Computed values

According to r²SCAN with half a core hole, an O atom (neighbours Zn at 1.96 Å (which has 4 O), In at 2.10 Å (6 O), In at 2.11 Å (6 O), Zn at 2.25 Å (5 O)) in amorphous-phase InGaZnO4 (pristine, quenched model 8, 1 eV broadening, energies calibrated against the measured ZnO peak) (remark: not checked against measurements; a learned potential made the glass) has a peak cross-section of the O K-edge absorption (1st of 4 peaks) of 1.02 Mb, a peak cross-section of the O K-edge absorption (2nd of 4 peaks) of 0.82 Mb, a peak cross-section of the O K-edge absorption (3rd of 4 peaks) of 0.79 Mb and a peak cross-section of the O K-edge absorption (4th of 4 peaks) of 0.54 Mb.
At the r²SCAN with half a core hole level, an O atom (neighbours Zn at 1.98 Å (which has 4 O), In at 2.12 Å (5 O), In at 2.13 Å (5 O), In at 2.31 Å (6 O)) in a-In-Zn-O (cation ratio In:Zn = 1:3) (pristine, quenched model 2, 1 eV broadening, energies calibrated against the measured ZnO peak) (remark: not checked against measurements; a learned potential made the glass) shows a peak cross-section of the O K-edge absorption (1st of 3 peaks) of 0.90 Mb, a peak cross-section of the O K-edge absorption (2nd of 3 peaks) of 1.06 Mb and a peak cross-section of the O K-edge absorption (3rd of 3 peaks) of 0.45 Mb.
According to LAK with a full core hole on r²SCAN geometries, an O atom (neighbours In at 2.10 Å (which has 6 O), In at 2.11 Å (6 O), In at 2.13 Å (6 O)) in amorphous In2O3 (defect-free, quenched sample 1, 1 eV broadening, energy scale calibrated to ZnO's measured peak) (remark: not checked against measurements; a learned potential made the glass) has a peak cross-section of the O K-edge absorption (1st of 3 peaks) of 0.98 Mb, a peak cross-section of the O K-edge absorption (2nd of 3 peaks) of 0.60 Mb and a peak cross-section of the O K-edge absorption (3rd of 3 peaks) of 0.64 Mb.
According to r²SCAN with a full core hole, an O atom (neighbours Ga at 1.87 Å (which has 4 O), In at 2.22 Å (6 O), In at 2.32 Å (6 O)) in amorphous In-Ga-Zn-O (In:Ga:Zn = 4:2:3) (pristine, quenched model 1, 1 eV broadening, energies calibrated against the measured ZnO peak) (remark: not checked against measurements; a learned potential made the glass) has a peak cross-section of the O K-edge absorption (1st of 2 peaks) of 1.06 Mb and a peak cross-section of the O K-edge absorption (2nd of 2 peaks) of 0.91 Mb.
At the LAK with a full core hole on r²SCAN geometries level, an O atom (neighbours Zn at 1.90 Å (which has 4 O), In at 2.04 Å (6 O), Zn at 2.12 Å (4 O), In at 2.24 Å (6 O)) in amorphous In-Ga-Zn-O (In:Ga:Zn = 5:1:6) (pristine, quenched model 4, 1 eV broadening, energies calibrated against the measured ZnO peak) (remark: not checked against measurements; a learned potential made the glass) shows a peak cross-section of the O K-edge absorption (1st of 3 peaks) of 0.92 Mb, a peak cross-section of the O K-edge absorption (2nd of 3 peaks) of 0.77 Mb and a peak cross-section of the O K-edge absorption (3rd of 3 peaks) of 0.38 Mb.
At the r²SCAN with a full core hole level, an O atom (neighbours Ga at 1.84 Å (which has 4 O), Ga at 1.90 Å (5 O), Ga at 1.91 Å (5 O)) in amorphous-phase Ga2O3 (pristine, quenched model 1, 1 eV broadening, energies calibrated against the measured ZnO peak) (remark: not checked against measurements; a learned potential made the glass) shows a peak cross-section of the O K-edge absorption (1st of 4 peaks) of 1.17 Mb, a peak cross-section of the O K-edge absorption (2nd of 4 peaks) of 1.12 Mb, a peak cross-section of the O K-edge absorption (3rd of 4 peaks) of 0.66 Mb and a peak cross-section of the O K-edge absorption (4th of 4 peaks) of 0.37 Mb.
According to LAK with a full core hole on r²SCAN geometries, an O atom (neighbours Ga at 1.90 Å (which has 4 O), In at 2.13 Å (6 O), In at 2.13 Å (5 O), In at 2.49 Å (6 O)) in a-In-Ga-O (cation ratio In:Ga = 3:1) (pristine, quenched model 2, 1 eV broadening, energies calibrated against the measured ZnO peak) (remark: not checked against measurements; a learned potential made the glass) has a peak cross-section of the O K-edge absorption (1st of 2 peaks) of 1.21 Mb and a peak cross-section of the O K-edge absorption (2nd of 2 peaks) of 0.91 Mb.
According to r²SCAN with a full core hole, an O atom (neighbours Ga at 1.84 Å (which has 4 O), Ga at 1.88 Å (5 O), In at 2.38 Å (5 O)) in amorphous In-Ga-Zn-O (In:Ga:Zn = 2:1:2) (pristine, quenched model 4, 1 eV broadening, energies calibrated against the measured ZnO peak) (remark: not checked against measurements; a learned potential made the glass) has a peak cross-section of the O K-edge absorption (1st of 3 peaks) of 1.06 Mb, a peak cross-section of the O K-edge absorption (2nd of 3 peaks) of 1.09 Mb and a peak cross-section of the O K-edge absorption (3rd of 3 peaks) of 0.35 Mb.